Calculated properties

According to GGA-PBEsol, Sr4LaZn (#123) has a N(E) within ~0.4 eV of EF of 1.292 states/eV per atom. At the OFR2 level, TiAg2 (#63) (remark: not the ground state; doubtful: it includes the strain energy of another functional's geometry) shows a ΔE (vs. P4/nmm phase) of 43.76 meV atom⁻¹. At the HSE level, YPt3P (#99) (-3% biaxial strain in the (001) plane) shows a calculated energy gap of 0.00 eV. According to GGA-PBEsol, CaScS2 (#123) has an elastic stiffness constant C13 of 21.22 GPa, an elastic stiffness constant C33 of 201.6 GPa, an elastic stiffness constant C44 of 42.57 GPa, an unscreened plasma energy averaged over polarisation directions of 4.604 eV, a basal-plane Drude plasma energy ħω_p of 4.635 eV and an intraband plasma frequency ωp (E ∥ c) of 4.543 eV. At the rev-vdW-DF2 level, Fe2Pt3Ni (C2/m) shows a N(E) within ~0.2 eV of EF of 0.934 states/eV per atom, a degree of spin polarisation around EF of -53.15 % and a maximum atom-resolved spin moment of 3.027 μB. According to r²SCAN, Cd7S4Se3 (#160) has a density of 5.092 g/cc, an average nearest-neighbor distance ⟨dNN⟩ of 2.574 Å, a unit-cell parameter a of 4.235 Å, a unit cell dimension c of 72.58 Å and a mean Cd-site bond distance (CN = 4) of 2.594 Å. At the WC level, V3Se (#223) (on the lattice of Nb3Se) shows a N(E) within ~0.2 eV of EF of 0.946 states/eV per atom. When Co (P63/mmc) is measured, the saturation moment per atom is 1.72 μB (from saturation magnetisation). At the HSEsol level, hcp Co shows a magnetic moment of 1.86 μB/atom.